the aqueous cleavage of the Zr-O bond of Zr(OH)3-OZr(OH)3 (a cluster model of ZrO2) by acid hydrolysis with H3O⁺, 4 further explicit waters, etchant at 1 mol/L, hydrolysis
functional: LC-ωPBE-D3(BJ)/SMD//B3LYP-D4
remark: this method missed its lab check; the metal has fewer neighbors than in many solids, so may react far more easily than its film; the metal may hold too few waters; ωB97M-V's barriers on metals are below measured ones; forms with a further bridge, which can be much lower, were left out
Gibbs energy barrier at 25 °C (largest rise from the reactants or any minimum reached first): 53.3 kJ/mol
log10 of the Eyring rate per bond in s⁻¹ (25 °C, 1 mol/L of etchant): 3.4

the aqueous cleavage of the Si-Si bond of SiH3-SiH3 (a cluster model of silicon) by HF, no further explicit waters, etchant at 1 mol/L, direct path with no adduct
functional: PBE0-D3(BJ)/SMD//B3LYP-D4
remark: this method missed its lab check
Gibbs energy barrier at 25 °C (largest rise from the reactants or any minimum reached first): 184.6 kJ/mol
log10 of the Eyring rate per bond in s⁻¹ (25 °C, 1 mol/L of etchant): -19.5

Si–Si bond cleavage in the silicon cluster model SiH(OH)₂-SiH₃ by OH⁻ in the presence of N(CH₃)₄⁺ in aqueous solution, 3 more waters included explicitly, 1 mol dm⁻³ etchant with its components already associated, proceeds associatively
functional: ωB97M-V/SMD//B3LYP-D4
remark: this method missed its lab check; rough, as its top isn't a saddle
Gibbs energy barrier at 25 °C (largest rise from the reactants or any minimum reached first): 48.5 kJ/mol
log10 of the Eyring rate per bond in s⁻¹ (25 °C, 1 mol/L of preassociated etchant): 4.3

aqueous reaction Si(OH)₃-OH + HF₂⁻ (Si–O bond scission), plus 4 explicit H2O, etchant conc. 1 M, proceeding associatively
functional: ωB97M-V/C-PCM//B3LYP-D4
remark: this method missed its lab check
Gibbs energy barrier at 25 °C (largest rise from the reactants or any minimum reached first): 54.4 kJ/mol
log10 of the Eyring rate per bond in s⁻¹ (25 °C, 1 mol/L of etchant): 3.3

aqueous cleavage of the Si-N bond of Si(SiH3)(NH2)2-NHSiH3 (a cluster model of silicon-rich nitride) by HF with H3O⁺, 3 additional explicit waters, 1 M preassociated etchant, second alternative path, associative mechanism
functional: r²SCAN-D4/SMD//B3LYP-D4
remark: this method missed its lab check; rough, as a constrained structure stands in for a saddle; ωB97M-V's Si-N barriers are far below those from measured etch rates
Gibbs energy barrier at 25 °C (largest rise from the reactants or any minimum reached first): 40.9 kJ/mol

Si–C bond-breaking reaction in NH₃-assisted aqueous hydrolysis of a low-k organosilicate, modeled by the Si(OSiH₃)(OH)₂-CH₃ cluster, plus 3 explicit H2O, etchant conc. 1 M, proceeding associatively
functional: LC-ωPBE-D3(BJ)/SMD//B3LYP-D4
remark: this method missed its lab check
Gibbs energy barrier at 25 °C (largest rise from the reactants or any minimum reached first): 159.4 kJ/mol
log10 of the Eyring rate per bond in s⁻¹ (25 °C, 1 mol/L of etchant): -15.1

cleavage of the Ge-Ge linkage in the Ge cluster model GeH₂(OH)-GeH₃ by aqueous F⁻ together with NH₄⁺, 3 more waters included explicitly, 1 mol dm⁻³ etchant with its components already associated, proceeds associatively
functional: r²SCAN-D4/SMD//B3LYP-D4
remark: this method missed its lab check; ωB97M-V's barriers for Ge and SiGe are far above those from measured etch rates
Gibbs energy barrier at 25 °C (largest rise from the reactants or any minimum reached first): 117.6 kJ/mol
log10 of the Eyring rate per bond in s⁻¹ (25 °C, 1 mol/L of preassociated etchant): -7.8